Computed values

| formula | space group | case | theory | remark | result | lab value |
|---|---|---|---|---|---|---|
| CdPbS2 | P3m1 | on the lattice of CdHgS2 | PBE+D3(BJ) | - | calculated direct gap Eg,dir 1.627 eV | - |
| GaB7N8 | Imm2 | at 1 GPa | rev-vdW-DF2 | - | CBM effective mass 0.54 mₑ | - |
| W2MoGe2Si4 | C2/m, #12 | - | WC | doubtful: it includes the strain energy of another functional's geometry | formation enthalpy -0.32 eV per atom | - |
| zinc-blende GaSb | F-43m | - | DFT-PBE | - | estimated Vickers hardness (empirical correlation) 4.266 GPa; polycrystalline longitudinal sound velocity 3.948 km/s; isotropic aggregate VS 2.311 km/s; Debye temperature from elastic constants 245.4 K | Knoop hardness 448 kgf/mm² (zincblende, 300 K), longitudinal speed of sound 4.26 km/s (298 K), transverse speed of sound 2.52 km/s, Debye temperature 266 K |